{"formula": "orthorhombic HfO2", "sg": "Pca21, No. 29", "case": "complex of substitutional Si on the Hf site and substitutional Ti on the Hf site (Si_{Hf}–Ti_{Hf}), charge +1, spin 1/2, about C1 symmetry, nucleus: Hf with 7 O at 2.08 to 2.25 Å, 3.64 Å from the atom with the most spin", "xc": "DD-PBE0 on HSE06 geometries", "remark": "a lower, rearranged state exists; the electron may be partly the host's own", "N↑ − N↓ in the atom's Voronoi cell [electrons]": -0.001}